Computed values

Q: What does DFT (r2SCAN) give for the (110) surface of strontium copper oxide (Sr₅Cu₂O₈) [No. 139] (top layer half a layer of Sr, then 4 O, from the bulk band edges) (remark: The ionisation energy lies outside the usual range, so it may be wrong)?
A: The ionization potential is 1.89 eV.

Q: What does hybrid DFT (HSE06) give for the (011) surface of Ba2Cd(HPO4)2(H2PO4)2 [P21/c] (ending in H (out of BaHO2) over BaO2 (out of BaHO2) and HO, from the bulk band edges)?
A: The ionization potential is 7.30 eV.

Q: What does DFT (r2SCAN) give for the (100) surface of YAgS2 [Pnma] (ending in S over Ag, from the bulk band edges)?
A: The ionization potential is 6.65 eV.

Task: estimate the DFT (r2SCAN) result for the (11-20) surface of magnesium indium tantalum oxide (Mg₂InTaO₆) [No. 146] (top layer 2 O, then O, from the bulk band edges).
Answer: ionization potential 7.66 eV

Task: estimate the hybrid DFT (HSE06) result for the Sr₂Cu(AsO₄)₂(001) surface [No. 12] (top layer O, then O and Sr, from the bulk band edges).
Answer: ionization potential 7.58 eV

Q: What does hybrid DFT (HSE06) give for the (10-17) surface of strontium calcium telluride (SrCaTe₂) [No. 166] (top layer half a layer of Ca, then Te, from the bulk band edges)?
A: The ionization potential is 4.72 eV.

Q: What does DFT (r2SCAN) give for the (100) surface of Na3NiH5 [Cmcm] (ending in NaH over NaNiH3, from the bulk band edges)?
A: The ionization potential is 1.82 eV.

Task: estimate the hybrid DFT (HSE06) result for the (101) surface of silver indium aluminum telluride (Ag₂InAlTe₄) [No. 82] (top layer Ag, then Te, from the bulk band edges).
Answer: ionization potential 5.49 eV

Task: estimate the DFT (r2SCAN) result for the (10-11) surface of Ba3ZnO4 [R-3c] (ending in half a plane of O over Ba, from the bulk band edges).
Answer: ionization potential 4.01 eV

Q: What does hybrid DFT (HSE06) give for the (110) surface of zinc beryllium sulfide (ZnBeS₂) [No. 33] (top layer ZnS, then ZnS, from the bulk band edges)?
A: The ionization potential is 6.73 eV.

Q: What does r²SCAN+rVV10 give for the (100) surface of barium bismuth indium sulfide (Ba₂BiInS₅) [No. 36] (top layer Ba₂BiInS₅, then Ba₂BiInS₅, from the bulk band edges)?
A: The ionization potential is 5.06 eV.

Task: estimate the DFT (r2SCAN) result for the perovskite calcium hafnium sulfide(010) surface (top layer CaS, then S, from the bulk band edges).
Answer: ionization potential 4.91 eV

Task: estimate the DFT (r2SCAN) result for the Ga₂₇As₂₆N(10-1) surface [No. 1] (top layer Ga, then Ga₈As₉, from the bulk band edges).
Answer: ionization potential 5.09 eV

Q: What does hybrid DFT (HSE06) give for the (010) surface of Mg2ZnS3 [Cc] (ending in MgZnS2 over Mg2S2, from the bulk band edges)?
A: The ionization potential is 7.07 eV.

Q: What does hybrid DFT (HSE06) give for the (010) surface of indium sulfide (In₂S₃) [No. 9] (top layer InS₂, then InS, from the bulk band edges)?
A: The ionization potential is 6.40 eV.

Q: What does DFT (r2SCAN) give for the (121) surface of YAlS3 [Pnma] (ending in S (out of 3 S) over 2 S (out of 3 S) and S, from the bulk band edges)?
A: The ionization potential is 6.22 eV.

Q: What does hybrid DFT (HSE06) give for the Ba₃Sb₂O₆(011) surface [No. 2] (top layer Sb, then Ba, from the bulk band edges)?
A: The ionization potential is 4.68 eV.

Task: estimate the r²SCAN+rVV10 result for the stannite Ag₂CdSnSe₄(103) surface (top layer Ag, then Se, from the bulk band edges).
Answer: ionization potential 5.45 eV

Q: What does hybrid DFT (HSE06) give for the anti-K2NiF4-type Ca₄Sb₂O(001) surface (top layer Ca, then Sb, from the bulk band edges)?
A: The ionization potential is 4.10 eV.

Task: estimate the r²SCAN+rVV10 result for the (100) surface of (NH4)2PaF7 [P21/c] (ending in H over half a plane of H2F2 and N, from the bulk band edges).
Answer: ionization potential 8.38 eV

Task: estimate the hybrid DFT (HSE06) result for the (100) surface of SnBrCl [Pnma] (ending in Cl over Sn, from the bulk band edges).
Answer: ionization potential 6.47 eV

Task: estimate the hybrid DFT (HSE06) result for the SbAsO₄(011) surface [No. 11] (top layer Sb, then O and 2 O, from the bulk band edges).
Answer: ionization potential 6.05 eV

Task: estimate the DFT (r2SCAN) result for the (10-10) surface of cerium beryllium chromium sulfide (Ce₃BeCrS₇) [No. 173] (top layer half a layer of Cr, then S, S and S, from the bulk band edges).
Answer: ionization potential 4.01 eV

Q: What does hybrid DFT (HSE06) give for the (001) surface of Sr4(CN2)N2 [Pnma] (ending in Sr over Sr and N, from the bulk band edges)?
A: The ionization potential is 2.20 eV.